Calculated properties

non-crystalline Si0.6Y0.4Ox by r2SCAN+rVV10 (remark: a learned potential made the glass) => dielectric constant (electronic part) 2.89, static relative permittivity 9.07